Calculated properties

θ-Al2O3 [C2/m], Mg on Al's site next to Si on Al's site, charge -1, spin 1/2, on the Al site with 4 O at a mean 1.77 Å and the Al site with 6 O at a mean 1.93 Å, about C1 symmetry, nucleus: Al with 4 O at 1.77 to 1.82 Å, 2.56 Å from the atom with the most spin; r2SCAN on HSE06 geometries (remark: this charge is never the stable one; the isotropic part lacks core polarization); isotropic ²⁷Al hyperfine coupling a 133 MHz; axial ²⁷Al hyperfine coupling b (A∥ = a + 2b) 14.2 MHz
AlN (aluminium nitride), silicon-on-aluminum substitution paired with a zinc-on-aluminum substitution, charge +1, spin 1/2, about C1 symmetry, nucleus: Al with 4 N at 1.86 to 1.92 Å, 1.9 Å from the atom with the most spin; r2SCAN on HSE06 geometries (remark: the isotropic part lacks core polarization); isotropic ²⁷Al hyperfine coupling a -23.0 MHz; axial ²⁷Al hyperfine coupling b (A∥ = a + 2b) 0.90 MHz